First-principles data

1. ScMn2Ga4 (space group I4/mmm): PBEsol net magnetization 0.50 μB per atom
2. CoB (space group Pnma), +1.5% biaxial strain in the (100) plane: TM spectral reflectance at 589 nm 60.41 %, optical constant n at 589 nm 2.844, Im(ñ) at 589 nm 3.736, optical constant n at 193 nm 2.065, Im(ñ) at 193 nm 1.949
3. Co$_{3}$Pd (space group P-6m2), spins ferromagnetic: WC volume per atom 11.7 Å^3/atom
4. O8 P2 Pb1 Ti1 (space group C2/m): HSE06+BSE binding energy of the first direct exciton 1.082 eV, optical gap (lowest bright exciton) 3.479 eV, n at 589 nm including e–h interaction 2.029
5. rhombohedral BiInNa$_2$I$_6$ (space group R3, No. 146), under biaxial strain of +0.5% in the (0001) plane: PBEsol+D3(BJ) calculated minimum direct band gap 1.711 eV
6. CsSnSb (space group P6$_{3}$mc): optPBE-vdW volume per atom 43.0 Å^3/atom
7. K$_{3}$TaSeTe$_{3}$ (space group R3m), +1% uniaxial strain along [0001], other dimensions held: HSE06 calculated minimum direct band gap 2.065 eV, directionally averaged hole effective mass (harmonic mean) 0.713 m₀
8. Mg$_{2}$La$_{2}$Sb$_{2}$P (space group I4/mmm): HSE06 E$_{f}$ -1.05 eV atom⁻¹
9. Zr4NO (space group Cmmm): PBEsol volume per atom 15.7 Å^3/atom
10. AuCuFe$_{2}$O$_{4}$ (space group P-6m2), +1.2% biaxial strain in the (0001) plane: PET-OMat-S (machine-learned potential) strain energy 2.452 meV/atom, direction-averaged in-plane stress σ$_{ip}$ (positive for tension) 2.592 GPa
11. NaCl-type CoN: rSCAN net magnetization 0.00 μB per atom
12. AgCu2Al (space group Pm), -1.2% uniaxial strain along [010]: rSCAN electronic DOS in a window of about ±0.2 eV centered on the Fermi energy 0.264 states/eV per atom